With r2SCAN, we obtain for Ta at an Zr site in a-ZrB2 (mean over sites) (remark: not checked against measurements; a learned potential made the glass; some hops differ from the host atom's; sites were chosen for an easy hop of the host's atom) a solute–vacancy binding energy for an adjacent Zr vacancy (positive = attraction) of -0.08 eV and a ΔQ relative to Zr self-diffusion (ΔE_m − E_b, vacancy mechanism, E_b > 0 for attraction) of 0.97 eV. Calculations on La on Zr's site in amorphous ZrB2 (mean over sites) with r2SCAN (remark: not checked against measurements; a learned potential made the glass; sites were chosen for an easy hop of the host's atom) yield a solute–vacancy binding energy for an adjacent Zr vacancy (positive = attraction) of 0.55 eV, an E_m (hop into adjacent Zr vacancy) of 0.53 eV and a ΔQ relative to Zr self-diffusion (ΔE_m − E_b, vacancy mechanism, E_b > 0 for attraction) of -1.47 eV. Calculations on Pt on Zr's site in amorphous ZrB2 (mean over sites) with RPBE on r²SCAN geometries (remark: not checked against measurements; a learned potential made the glass; some hops differ from the host atom's; sites were chosen for an easy hop of the host's atom) yield a solute–vacancy binding energy for an adjacent Zr vacancy (positive = attraction) of 0.39 eV.